Computed values

Formula & Space group & System & Functional & Result & experimental value \\
\hline
Na2NiF5 & Immm & transition: Néel & r2SCAN linear response & Weiss constant θ from linear-response J$_{ij}$ -388 K; magnon bandwidth from linear-response theory 288 meV; linear-response magnon speed 168.9 km/s & - \\
Sc$_2$MgBe & Fm$\bar{3}$m, No. 225 & - & r2SCAN meta-GGA & mean atomic volume 19.4 Å³/atom & - \\
LiZnFeF$_6$ & P4$_2$nm, No. 102 & - & r2SCAN+U & mass density 4.05 g cm⁻³; E$_{hull}$ (compound itself excluded from the hull) -11 meV per atom & - \\
RbNb$_2$O$_4$ & Cmm2, No. 35 & - & r2SCAN meta-GGA & maximum atomic magnetic moment μ$_{max}$ 0.13 μ_B; μ_0M_s 0.05 T; magnitude of the spin polarization at the Fermi level 67 %; lowest energy among non-FM spin configurations, referenced to FM 11.8 meV per magnetic atom & - \\
Mn$_3$(AsO$_4$)$_2$ & C2/m, No. 12 & - & r2SCAN+U & formation energy -1.81 eV per atom & Mn3(AsO4)2 (phase not stated): formation enthalpy -2366.3 kJ/mol (single crystal, 298.15 K) \\
RbAuSe & Cmcm, No. 63 & - & r2SCAN+rVV10 & mass density 6.40 g cm⁻³; E$_{hull}$ (compound itself excluded from the hull) -43 meV per atom; cohesive energy per atom 3.26 eV per atom & - \\
KCrTe$_2$ & R3m, No. 160 & - & r2SCAN meta-GGA & net magnetic moment μ 0.75 μ_B/atom & - \\
antifluorite Cu$_2$S & - & - & HSE06 hybrid DFT & computed bandgap 0.34 eV & Cu2S (chalcocite, orthorhombic): band gap 1.2 eV (direct) \\
CoTiVS$_4$ & Imma, No. 74 & - & r2SCAN meta-GGA & mass density 3.82 g cm⁻³; E$_{hull}$ (compound itself excluded from the hull) 18 meV per atom; cohesive energy per atom 4.88 eV per atom; N(E$_F$) 0.40 per eV per atom & - \\
Na2MgCo3O8 & C2/m & - & r2SCAN+U & mass density 4.05 g cm⁻³; E$_{hull}$ (compound itself excluded from the hull) 49 meV per atom & - \\
NaUSn$_6$ & Fm$\bar{3}$m, No. 225 & - & DFT (PBE) & maximum atomic magnetic moment μ$_{max}$ 2.01 μ_B; μ_0M_s 0.00 T; magnitude of the spin polarization at the Fermi level 0.0 %; lowest energy among non-FM spin configurations, referenced to FM -30 meV per magnetic atom & - \\
TlBeF3 & P21/m & - & r2SCAN+rVV10 & formation energy -2.90 eV per atom & - \\